Calculated properties

Within r²SCAN, layered hexagonal AlN alloyed with Li and Si (2.08% and 4.17% of the cation sublattice, respectively), flat layers imposed (stress-free, one quasi-random Al45Si2LiN48 cell) (remark: not checked against measurements) is found to have an energy referenced to the wurtzite polymorph of 227.0 meV per formula unit. Within r²SCAN, B1-phase AlN with Ga occupying 16.7% and Y occupying 16.7% of cation sites (stress-free, one quasi-random Al32Ga8Y8N48 cell) (remark: the same calculation in r2SCAN+rVV10 missed its lab check) is found to have an energy referenced to the wurtzite polymorph of 437.7 meV per formula unit.